First-principles data

Q: What does GGA-PBEsol give for Ca₂PbHfO₆ (I4/m)?
A: The volume per atom is 13.3 Å3/atom.

Q: What does AM05 give for SbBP2 (R3m) (at 4.5 GPa)?
A: The volume per atom is 16.7 Å3/atom.

Task: estimate the GGA-PBEsol result for Co₂Ni₂GeSi₃ (Pm).
Answer: volume per atom 11.9 Å3/atom

Task: estimate the PW91 result for rubidium lead tribromide (Pm-3m) (at a pressure of 2 GPa).
Answer: volume per atom 39.0 Å3/atom

Q: What does PET-OMat-S (machine-learned potential) give for FeCo₂ (P-6m2) (ε_biax = +1.2% in the (0001) plane)?
A: The volume per atom is 10.3 Å3/atom.

Q: What does LDA give for SrAlGeH (P3m1)?
A: The volume per atom is 18.2 Å3/atom.

Task: estimate the SevenNet-0 (machine-learned potential) result for CaCdF₄ (R-3m).
Answer: volume per atom 13.9 Å3/atom

Task: estimate the r²SCAN result for MgZnSe₂ (P3m1).
Answer: volume per atom 24.5 Å3/atom